Simulation summary

Q: What does r2SCAN give for Zr2V3Cr (space group R-3m)?
A: The density of states within about 0.4 eV of the Fermi level is 1.318 states/eV per atom.

Q: What does HSEsol give for an Ag substitutional on Al (Ag_Al) in MoSi2-type Au2Al (space group I4/mmm, No. 139) (1-in-9 replacement)?
A: The density of states within about 0.4 eV of the Fermi level is 0.207 states/eV per atom.

Q: What does PBEsol give for Ce substituting for Nd in NdCoSi3 (space group I4mm) (1 in 5)?
A: The density of states within about 0.4 eV of the Fermi level is 1.344 states/eV per atom, the spin polarisation near the Fermi level is 58.87 %, the net spin moment of the cell is 12.83 μB and the largest spin moment on one atom is 3.096 μB.

Q: What does vdW-DF3-opt1 give for a Bi substitutional on Si (Bi_Si) (next to 1 Ir, 4 Ni and 4 Pd) in iridium palladium nickel silicide (IrPdNi2Si2) (space group P4mm, No. 99) (1-in-8 replacement)?
A: The density of states within about 0.4 eV of the Fermi level is 0.362 states/eV per atom.

Q: What does HSE06 give for intermetallic Mg12RhIn3 (space group P4/mmm, No. 123)?
A: The density of states within about 0.4 eV of the Fermi level is 0.372 states/eV per atom.

Task: estimate the optB88-vdW result for neutral antisite Cu on the In sublattice (Cu_In) in intermetallic Pd4Cu3In2 (space group C2/m, No. 12) (36-atom simulation cell).
Answer: density of states within about 0.4 eV of the Fermi level 0.380 states/eV per atom

Task: estimate the PBEsol result for a Se substitutional on B (Se_B) in α-MoB2 (space group P6/mmm, No. 191) (with 6.25% selenium).
Answer: density of states within about 0.4 eV of the Fermi level 0.305 states/eV per atom

Task: estimate the PBEsol result for a neutral Al interstitial in CaCuAl (space group I4/mmm) (30-atom cell).
Answer: density of states within about 0.4 eV of the Fermi level 0.406 states/eV per atom

Task: estimate the PBEsol result for a Te substitutional on Sb (Te_Sb) in In5NAs3Sb (space group R3m, No. 160) (1-in-4 replacement).
Answer: density of states within about 0.4 eV of the Fermi level 0.102 states/eV per atom

Task: estimate the PBEsol result for a Na substitutional on Zr (Na_Zr) in L12 ZrRh3 (1-in-8 replacement).
Answer: density of states within about 0.4 eV of the Fermi level 0.941 states/eV per atom

Q: What does OFR2 give for a Cd substitutional on Ga (Cd_Ga) in intermetallic Ca5PdGa2 (space group Fmmm, No. 69) (1-in-8 replacement)?
A: The density of states within about 0.4 eV of the Fermi level is 0.743 states/eV per atom.

Q: What does HSE06 give for a C substitutional on P (C_P) in barium iridium phosphide (BaIrP) (space group P2_13, No. 198) (1-in-16 replacement)?
A: The density of states within about 0.4 eV of the Fermi level is 0.289 states/eV per atom.

Q: What does BLYP give for a neutral S vacancy (next to 1 Ag and 3 Ti) in Ti3Ag3S8 (space group R-3m) (28-atom cell)?
A: The density of states within about 0.4 eV of the Fermi level is 0.480 states/eV per atom.

Task: estimate the HSE06 result for Nb2Mo16C9 (space group C2/m) (close pair).
Answer: density of states within about 0.4 eV of the Fermi level 0.465 states/eV per atom

Q: What does r2SCAN+SOC give for a neutral N vacancy (next to 3 Nb and 3 Ta) in Ta3Nb2N5 (space group P-6m2) (40-atom cell)?
A: The density of states within about 0.4 eV of the Fermi level is 0.166 states/eV per atom.

Q: What does vdW-DF2 give for La6SbBi3As2 (space group C2, No. 5)?
A: The density of states within about 0.4 eV of the Fermi level is 0.197 states/eV per atom.

Q: What does BEEF-vdW give for the neutral Nb self-interstitial (Nb_i) in NbW3S7Te (space group P3m1, No. 156) (36-atom simulation cell)?
A: The density of states within about 0.4 eV of the Fermi level is 0.368 states/eV per atom.

Task: estimate the MS-B86bl result for intermetallic HfFePd6 (space group P6_3/mmc, No. 194).
Answer: density of states within about 0.4 eV of the Fermi level 0.563 states/eV per atom, spin polarisation near the Fermi level -21.06 % and largest spin moment on one atom 3.536 μB

Q: What does LDA give for a Sc substitutional on Ti (Sc_Ti) in intermetallic TiGa6 (space group P6_3/mmc, No. 194) (1-in-6 replacement)?
A: The density of states within about 0.4 eV of the Fermi level is 0.394 states/eV per atom.

Q: What does PBEsol give for intermetallic LaIrAl6 (space group P4/mmm, No. 123)?
A: The density of states within about 0.4 eV of the Fermi level is 0.331 states/eV per atom.

Q: What does LDA give for a Bi substitutional on Te (Bi_Te) in SnMoSe3Te (space group P3m1, No. 156) (1-in-4 replacement)?
A: The density of states within about 0.4 eV of the Fermi level is 0.349 states/eV per atom.

Q: What does HSE06 give for a neutral Ti vacancy defect (Vac_Ti) (13-fold site) in zirconium titanium oxide (Zr6Ti12O) (space group R-3m, No. 166) (38-atom simulation cell)?
A: The density of states within about 0.4 eV of the Fermi level is 0.684 states/eV per atom.

Q: What does r2SCAN+rVV10 give for P substituting for N (next to 1 Cr) in LaZr2CrN4 (space group P21/m) (1 in 16)?
A: The density of states within about 0.4 eV of the Fermi level is 0.415 states/eV per atom, the spin polarisation near the Fermi level is -1.86 %, the net spin moment of the cell is 7.966 μB and the largest spin moment on one atom is 1.900 μB.

Q: What does PBEsol give for a Mn substitutional on Fe (Mn_Fe) in cobalt iron silicide (Co2FeSi) (space group P4/mmm, No. 123) (1-in-8 replacement)?
A: The density of states within about 0.4 eV of the Fermi level is 0.849 states/eV per atom, the spin polarisation near the Fermi level is -49.09 %, the net spin moment of the cell is 41.77 μB and the largest spin moment on one atom is 2.987 μB.